Calculated properties

At the HSE06 level, vanadium replacing Nb in Z-phase NbCrN (x_V = 25%) shows a density of states N(E) averaged over approximately E$_{F}$ ± 0.4 eV of 0.309 states/eV per atom.
According to PBEsol, a V$_{5}$MnFe$_{4}$(110) slab (P4/mmm) (thickness t = 4.0 Å) has a density of states N(E) averaged over approximately E$_{F}$ ± 0.2 eV of 1.063 states/eV per atom and a spin polarization P close to the Fermi level of -2.14 %.
At the PBEsol level, AlGaBi$_{2}$S$_{4}$ (C2/m) shows a density of 6.082 g cm⁻³, a mean nearest-neighbour distance of 2.498 angstrom, a cell parameter a of 12.21 angstrom, a unit-cell parameter b of 7.045 angstrom, a c-axis length of 8.418 angstrom and a conventional-cell β of 104.1 °.
According to HSE12s, an ordered InAs$_{0.2}$Sb$_{0.8}$(11-20) slab (R-3m) (thickness t = 4.2 Å) (remark: doubtful: it includes the strain energy of another functional's geometry) has a surface energy γ of 0.24 J m⁻².